crystal  case  method  remark  result
aqueous cleavage of the Si-N bond of SiF3-NHSiH3 (a cluster model of silicon nitride) by NH2OH (by its O)  3 further explicit waters, etchant at 1 mol/L, an alternative to the lowest path found, associative path  DLPNO-CCSD(T)/CBS//B3LYP-D4 plus ωB97M-V/SMD solvation  this method missed its lab check; rough, as a constrained structure stands in for a saddle; ωB97M-V's Si-N barriers are far below those from measured etch rates  Δ‡G at 25 °C (greatest increase from the reactants or any preceding local minimum) 49.6 kJ mol⁻¹
the aqueous cleavage of the Si-Si bond of Si(GeH3)(SiH3)(OH)-SiH3 (a cluster model of SiGe) by F⁻  3 further explicit waters, etchant at 1 mol/L, associative path  r²SCAN-D4/SMD//B3LYP-D4  this method missed its lab check  Δ‡G at 25 °C (greatest increase from the reactants or any preceding local minimum) 69.3 kJ mol⁻¹; per-bond log10 TST rate (rate in s⁻¹) for 1 M etchant at T = 25 °C 0.7
aqueous oxidation of the Si-As bond of Si(OH)3-AsH2 (a cluster model of arsenic-doped silicon) by H2O2  3 further explicit waters, etchant at 1 mol/L, an alternative to the lowest path found, multistep oxidation  r²SCAN-D4/SMD//B3LYP-D4  this method missed its lab check  Δ‡G at 25 °C (greatest increase from the reactants or any preceding local minimum) 60.6 kJ mol⁻¹
the aqueous cleavage of the Si-Sn bond of SiF3-SnH3 (a cluster model of SiGeSn) by F⁻  3 further explicit waters, etchant at 1 mol/L, associative path  ωB97M-V/SMD//B3LYP-D4  this method missed its lab check; rough, as its top isn't a saddle  Δ‡G at 25 °C (greatest increase from the reactants or any preceding local minimum) 28.2 kJ mol⁻¹; per-bond log10 TST rate (rate in s⁻¹) for 1 M etchant at T = 25 °C 7.9; log10 of the bimolecular Eyring rate constant per bond (L mol⁻¹ s⁻¹, 25 °C, dilute limit) 7.9
aqueous cleavage of the As-O bond of As(OH)2-OAs(OH)2 (a cluster model of the native oxide of a III-V compound of As) by OH⁻  3 further explicit waters, etchant at 1 mol/L, an alternative to the lowest path found, direct path with no adduct  LC-ωPBE-D3(BJ)/SMD//B3LYP-D4  this method missed its lab check  Δ‡G at 25 °C (greatest increase from the reactants or any preceding local minimum) 65.7 kJ mol⁻¹
aqueous cleavage of the Si-O bond of Si(OH)-O at a bridgehead of the cage Si(OSiH2O)3SiH (a cluster model of SiO2) by HF2⁻  3 further explicit waters, etchant at 1 mol/L, associative path  ωB97M-V/C-PCM//B3LYP-D4  this method missed its lab check  Δ‡G at 25 °C (greatest increase from the reactants or any preceding local minimum) 43.1 kJ mol⁻¹; per-bond log10 TST rate (rate in s⁻¹) for 1 M etchant at T = 25 °C 5.2
aqueous cleavage of the Si-O bond of Si(OSi(OH)3)2F-OSi(OH)3 (a cluster model of SiO2) by water (helped by H3PO4)  3 further explicit waters, etchant at 1 mol/L, associative path  r²SCAN-D4/SMD//B3LYP-D4  this method missed its lab check  Δ‡G at 25 °C (greatest increase from the reactants or any preceding local minimum) 61.2 kJ mol⁻¹; per-bond log10 TST rate (rate in s⁻¹) for 1 M etchant at T = 25 °C 2.1
breaking of the Si–F bond in Si(OH)3-F by aqueous OH⁻  3 further explicit waters, etchant at 1 mol/L, associative path  ωB97M-V/C-PCM//B3LYP-D4  this method missed its lab check  Δ‡G at 25 °C (greatest increase from the reactants or any preceding local minimum) 47.2 kJ mol⁻¹; per-bond log10 TST rate (rate in s⁻¹) for 1 M etchant at T = 25 °C 4.5